DFT results

TiPt8 [I4/mmm], dilute Si solute / r²SCAN (remark: it replaces Ti; with a chemical potential of -4.39 eV for the replaced atom) / impurity solution energy relative to its pure element: -1.40 eV
Sn3Y5 [P6_3/mcm], dilute solid solution of tantalum / r²SCAN (remark: it replaces Y; with a chemical potential of -0.72 eV for the replaced atom) / impurity solution energy relative to its pure element: 1.56 eV
Sr2Cr3As2O2 [I4/mmm], dilute Co solute / r²SCAN (remark: it replaces Cr; with a chemical potential of -0.24 eV for the replaced atom) / impurity solution energy relative to its pure element: 0.16 eV
Ir3Se8 [R-3], dilute solid solution of tin / r²SCAN (remark: it replaces Se; with a chemical potential of -0.08 eV for the replaced atom) / impurity solution energy relative to its pure element: -1.05 eV
niobium monoarsenide (NbAs) [I4_1md], dilute solid solution of chromium / r²SCAN (remark: it replaces Nb; with a chemical potential of -1.35 eV for the replaced atom) / impurity solution energy relative to its pure element: 0.56 eV
Sn3PdSr [I4mm], dilute solid solution of silicon / r²SCAN (remark: it replaces Sn; with a chemical potential of -0.09 eV for the replaced atom) / impurity solution energy relative to its pure element: 0.21 eV
NbN [Fm-3m], dilute Bi solute / r²SCAN (remark: it replaces Nb; with a chemical potential of -0.69 eV for the replaced atom) / impurity solution energy relative to its pure element: 4.54 eV
layered perovskite Sr2RuO4 [I4/mmm], dilute Al solute / r²SCAN (remark: it replaces Ru; with a chemical potential of -0.86 eV for the replaced atom) / impurity solution energy relative to its pure element: -6.54 eV
alpha-ZrSi [Pnma], dilute B solute on Si's site / r²SCAN (remark: with a chemical potential of -1.24 eV for the replaced atom) / impurity solution energy relative to its pure element: -0.30 eV
H-phase AlTi2C, dilute solid solution of bismuth / r²SCAN (remark: it replaces Al; with a chemical potential of -0.83 eV for the replaced atom) / impurity solution energy relative to its pure element: -0.91 eV
Ti3Cu3O [Fd-3m], dilute Co solute / r²SCAN (remark: it replaces Cu; with a chemical potential of -0.02 eV for the replaced atom) / impurity solution energy relative to its pure element: -0.02 eV
Ta2Ge [Pnma], dilute P solute / r²SCAN (remark: it replaces Ge; with a chemical potential of -0.87 eV for the replaced atom) / impurity solution energy relative to its pure element: -1.84 eV
Cr2B [Fddd], dilute O solute on B's site / r²SCAN (remark: with a chemical potential of -0.85 eV for the replaced atom) / impurity solution energy relative to its pure element: -0.14 eV
Heusler Co2MnSi [Fm-3m], dilute P solute / r²SCAN (remark: it replaces Si; with a chemical potential of -1.51 eV for the replaced atom) / impurity solution energy relative to its pure element: -1.11 eV
1T-titanium(IV) selenide [P-3m1], dilute solid solution of palladium / r2SCAN+rVV10 (remark: it replaces Ti; with a chemical potential of -3.91 eV for the replaced atom) / impurity solution energy relative to its pure element: -0.54 eV
Cu3AsS4 [P-43m], dilute solid solution of platinum / r²SCAN (remark: it replaces As; with a chemical potential of -0.7 eV for the replaced atom) / impurity solution energy relative to its pure element: -0.72 eV